{"compound": "CaY5In6", "space_group": "Immm", "method": "r2SCAN", "resistivity times mean free path along worst axis [×10⁻¹⁶ Ω m²]": 24.8}
{"compound": "La2Pd4AuSn3", "space_group": "P-4m2", "method": "r2SCAN", "resistivity times mean free path along worst axis [×10⁻¹⁶ Ω m²]": 26.0}
{"compound": "Co2NiPdN", "space_group": "P4/mmm", "method": "r2SCAN", "resistivity times mean free path along worst axis [×10⁻¹⁶ Ω m²]": 16.8, "spin polarisation of current [%]": 9}
{"compound": "CaIrGe2", "space_group": "Immm", "method": "r2SCAN", "resistivity times mean free path along worst axis [×10⁻¹⁶ Ω m²]": 51.8}
{"compound": "Pd6As2Se", "space_group": "C2/m", "method": "r2SCAN", "resistivity times mean free path along worst axis [×10⁻¹⁶ Ω m²]": 25.7}
{"compound": "Sr2MnRh2", "space_group": "Immm", "method": "r2SCAN", "resistivity times mean free path along worst axis [×10⁻¹⁶ Ω m²]": 34.7}
{"compound": "NiPt2Cu", "space_group": "R-3m", "method": "r2SCAN", "resistivity times mean free path along worst axis [×10⁻¹⁶ Ω m²]": 12.1, "spin polarisation of current [%]": 11}
{"compound": "CoPa2ZrS5", "space_group": "Cmc21", "method": "r2SCAN", "resistivity times mean free path along worst axis [×10⁻¹⁶ Ω m²]": 354}
{"compound": "BaAuZnSn2", "space_group": "I-4m2", "method": "r2SCAN", "resistivity times mean free path along worst axis [×10⁻¹⁶ Ω m²]": 21.1}
{"compound": "CsTlPb", "space_group": "Cm", "method": "r2SCAN", "resistivity times mean free path along worst axis [×10⁻¹⁶ Ω m²]": 870}
{"compound": "MgPd6Au5", "space_group": "Immm", "method": "r2SCAN", "resistivity times mean free path along worst axis [×10⁻¹⁶ Ω m²]": 14.2}
{"compound": "ordered Zr2.5Ti0.5Au", "space_group": "P-4m2", "method": "r2SCAN", "resistivity times mean free path along worst axis [×10⁻¹⁶ Ω m²]": 19.8}
{"compound": "Fr2EuF4", "space_group": "I4/mmm", "method": "r2SCAN", "resistivity times mean free path along worst axis [×10⁻¹⁶ Ω m²]": 235, "spin polarisation of current [%]": 8}
{"compound": "Ba2Pt7Zn12", "space_group": "P-6", "method": "r2SCAN", "resistivity times mean free path along worst axis [×10⁻¹⁶ Ω m²]": 39.6}
{"compound": "K4Ce3HfSe8", "space_group": "R-3m", "method": "r²SCAN+rVV10", "resistivity times mean free path along worst axis [×10⁻¹⁶ Ω m²]": 114, "spin polarisation of current [%]": 64}
{"compound": "LuPdGa2", "space_group": "Cmcm", "method": "r2SCAN", "resistivity times mean free path along worst axis [×10⁻¹⁶ Ω m²]": 17.2}
{"compound": "Co2Ga", "space_group": "I4/mmm", "method": "r2SCAN", "resistivity times mean free path along worst axis [×10⁻¹⁶ Ω m²]": 10.0, "spin polarisation of current [%]": 78}
{"compound": "Y2CuSn2", "space_group": "C2/m", "method": "r2SCAN", "resistivity times mean free path along worst axis [×10⁻¹⁶ Ω m²]": 36.6, "spin polarisation of current [%]": 17}
{"compound": "SrHfNi10", "space_group": "Pmmm", "method": "r2SCAN", "resistivity times mean free path along worst axis [×10⁻¹⁶ Ω m²]": 17.4, "spin polarisation of current [%]": 6}
{"compound": "Ca2MgNi2", "space_group": "C2/c", "method": "r2SCAN", "resistivity times mean free path along worst axis [×10⁻¹⁶ Ω m²]": 27.3}
{"compound": "Ti3VCo2", "space_group": "P4/mmm", "method": "r2SCAN", "resistivity times mean free path along worst axis [×10⁻¹⁶ Ω m²]": 13.2, "spin polarisation of current [%]": -14}
{"compound": "Mn2Fe2Ru", "space_group": "C2/m", "method": "r2SCAN", "resistivity times mean free path along worst axis [×10⁻¹⁶ Ω m²]": 33.8}
{"compound": "LaAg4In2", "space_group": "I4/mmm", "method": "r2SCAN", "resistivity times mean free path along worst axis [×10⁻¹⁶ Ω m²]": 19.0}
{"compound": "Sc3Fe2RhGe3", "space_group": "Amm2", "method": "r2SCAN", "resistivity times mean free path along worst axis [×10⁻¹⁶ Ω m²]": 293}
{"compound": "hcp In", "space_group": "P63/mmc", "method": "r2SCAN", "resistivity times mean free path along worst axis [×10⁻¹⁶ Ω m²]": 7.80}
{"compound": "Sr5MgGa4", "space_group": "P4/mmm", "method": "r2SCAN", "resistivity times mean free path along worst axis [×10⁻¹⁶ Ω m²]": 21.9}
{"compound": "CrAuSn4", "space_group": "P4/mcc", "method": "r2SCAN", "resistivity times mean free path along worst axis [×10⁻¹⁶ Ω m²]": 26.9}
{"compound": "1T-PdSe2", "method": "r²SCAN+rVV10", "resistivity times mean free path along worst axis [×10⁻¹⁶ Ω m²]": 17.5}
{"compound": "Ca2Cu4SnSb3", "space_group": "P-4m2", "method": "r2SCAN", "resistivity times mean free path along worst axis [×10⁻¹⁶ Ω m²]": 73.5}
{"compound": "Nd5CuBi3", "space_group": "P63/mcm", "method": "r²SCAN+rVV10", "resistivity times mean free path along worst axis [×10⁻¹⁶ Ω m²]": 55.3, "spin polarisation of current [%]": -4}
{"compound": "Pt3Cu2Au", "space_group": "Fddd", "method": "r2SCAN", "resistivity times mean free path along worst axis [×10⁻¹⁶ Ω m²]": 21.0}
{"compound": "LaMgAuGe2", "space_group": "I-4m2", "method": "r2SCAN", "resistivity times mean free path along worst axis [×10⁻¹⁶ Ω m²]": 27.0}